Computed values

isolated Hf⁰–Hg⁰ atom pair, lowest-energy electronic solution found / scalar-relativistic r2SCAN / E_HOMO at R = 2.8 Å -4.01 eV